Simulation summary

compound; space group; case; functional; remark; barrier to long-range 3D migration [eV]; energy of the highest solute–vacancy exchange transition state above the lowest-energy solute–vacancy pair [eV]
ScAl; Pm-3m, cubic; vacancy-mediated migration of nickel, substituting for Sc, as a complex with a vacant Sc site; RPBE on r2SCAN geometries; "not checked against measurements; the whole cell distorts, so it may depend on the cell's size; an upper bound; activation energies built on it missed their lab check"; 1.57; 1.38